First-principles data

ordered Mg0.375Hg0.625O [Pm] was studied in MACE-MPA-0 (machine-learned potential), where its volume equals 15.8 A^3/atom.